DFT results

Q: What does r2SCAN+rVV10 give for VSrN2 in P4/nmm?
A: The highest magnetic moment on any atom is 0.63 Bohr magnetons, the saturation magnetic polarisation J_s is 0.00 T and the lowest energy among non-FM spin configurations, referenced to FM is -18 meV per magnetic atom.

Task: estimate the r2SCAN+U result for rhombohedral CuLaO3.
Answer: highest magnetic moment on any atom 0.79 Bohr magnetons, saturation magnetic polarisation J_s 0.00 T and lowest energy among non-FM spin configurations, referenced to FM -184 meV per magnetic atom

Task: estimate the r2SCAN+U result for TiCuO3 in Imm2.
Answer: highest magnetic moment on any atom 0.69 Bohr magnetons, saturation magnetic polarisation J_s 0.00 T and lowest energy among non-FM spin configurations, referenced to FM -1 meV per magnetic atom

Q: What does r2SCAN give for L12 TaCo3 in Pm-3m?
A: The highest magnetic moment on any atom is 0.84 Bohr magnetons, the saturation magnetic polarisation J_s is 0.45 T, the magnitude of the spin polarization at the Fermi level is 92 % and the lowest energy among non-FM spin configurations, referenced to FM is 24 meV per magnetic atom.

Task: estimate the r2SCAN result for Sn2Pr5Te2 in I4/mmm (remark: 4f moments left out; the magnetic order is undecided).
Answer: highest magnetic moment on any atom 0.25 Bohr magnetons, saturation magnetic polarisation J_s 0.03 T, magnitude of the spin polarization at the Fermi level 1 % and lowest energy among non-FM spin configurations, referenced to FM -1 meV per magnetic atom

Q: What does r2SCAN give for Be5Co4Ge in R-3m?
A: The highest magnetic moment on any atom is 0.93 Bohr magnetons, the saturation magnetic polarisation J_s is 0.00 T, the magnitude of the spin polarization at the Fermi level is 0.00 % and the lowest energy among non-FM spin configurations, referenced to FM is -30 meV per magnetic atom.

Q: What does r2SCAN give for Ir3Ca4 in I-43d (remark: the magnetic order is undecided)?
A: The highest magnetic moment on any atom is 0.39 Bohr magnetons, the saturation magnetic polarisation J_s is 0.07 T and the magnitude of the spin polarization at the Fermi level is 100 %.

Task: estimate the r2SCAN result for 1T-CrSe2.
Answer: highest magnetic moment on any atom 2.67 Bohr magnetons, saturation magnetic polarisation J_s 0.43 T, magnitude of the spin polarization at the Fermi level 52 % and lowest energy among non-FM spin configurations, referenced to FM 9 meV per magnetic atom

Q: What does r2SCAN give for Lu15Co16Ni17 in F-43m?
A: The highest magnetic moment on any atom is 1.49 Bohr magnetons, the saturation magnetic polarisation J_s is 0.36 T, the magnitude of the spin polarization at the Fermi level is 55 % and the lowest energy among non-FM spin configurations, referenced to FM is 8 meV per magnetic atom.

Q: What does r2SCAN give for GaCo2O6 in P42/mnm?
A: The highest magnetic moment on any atom is 0.76 Bohr magnetons, the saturation magnetic polarisation J_s is 0.43 T, the magnitude of the spin polarization at the Fermi level is 100 % and the lowest energy among non-FM spin configurations, referenced to FM is 33 meV per magnetic atom.

Q: What does r2SCAN give for CrNdB4 in Pbam (remark: 4f moments left out)?
A: The highest magnetic moment on any atom is 1.85 Bohr magnetons, the saturation magnetic polarisation J_s is 0.00 T, the magnitude of the spin polarization at the Fermi level is 0.00 % and the lowest energy among non-FM spin configurations, referenced to FM is -263.4 meV per magnetic atom.

Task: estimate the r2SCAN+U result for Nb2Ti2Cu3O12 in Pn-3.
Answer: highest magnetic moment on any atom 0.69 Bohr magnetons, saturation magnetic polarisation J_s 0.00 T and lowest energy among non-FM spin configurations, referenced to FM -4.5 meV per magnetic atom

Q: What does r2SCAN+U give for Mn8Ca7AsTe8O48 in P1 (remark: the magnetic order is undecided)?
A: The highest magnetic moment on any atom is 3.31 Bohr magnetons, the saturation magnetic polarisation J_s is 0.01 T and the lowest energy among non-FM spin configurations, referenced to FM is -1.5 meV per magnetic atom.

Task: estimate the r2SCAN result for Ba4ErRu3O12 in C2/m (remark: 4f moments left out; the magnetic order is undecided).
Answer: highest magnetic moment on any atom 1.29 Bohr magnetons and saturation magnetic polarisation J_s 0.00 T

Q: What does r2SCAN give for Gd6O(CO3)6(OH)4 in P3 (remark: the magnetic order is undecided)?
A: The highest magnetic moment on any atom is 6.89 Bohr magnetons, the saturation magnetic polarisation J_s is 0.40 T and the lowest energy among non-FM spin configurations, referenced to FM is 0.0 meV per magnetic atom.

Task: estimate the r2SCAN result for Mn4Po3Se in I-42m.
Answer: highest magnetic moment on any atom 4.28 Bohr magnetons, saturation magnetic polarisation J_s 0.00 T and lowest energy among non-FM spin configurations, referenced to FM -89 meV per magnetic atom